{"formula": "Ni7PdGe8 (nickel palladium germanide)", "sg": "P-1, triclinic", "case": "(20-1) surface, without spin polarization", "xc": "r2SCAN", "surface energy [J/m2]": 1.34}